{"compound": "interstitial Zn near the interface of amorphous SiO2 on amorphous InGaZnO4 (model 2)", "system": "0.7 Å into the amorphous SiO2 from interface 1, bonded to 4 O at charge +2, bonded to 4 O at charge 0", "method": "TASK", "remark": "one site in one model; includes a wider rearrangement of the stack; not converged with the cell's size; the same calculation in HSE06 missed its lab check", "transition level above valence band of amorphous InGaZnO4 (+2/0) [eV]": 1.41}